Simulation summary

- GaAl3N3As [Amm2], on the lattice of GaAl3N3P: r2SCAN nearest-neighbor distance averaged over all atoms 1.981 Å, average distance from the As site to its 4 nearest neighbors 2.245 Å